Computed values

According to r2SCAN+rVV10, orthorhombic SnAgTeSe₄ (Imma) has a density of states at the Fermi level with spin-orbit coupling of 0.36 per eV per atom.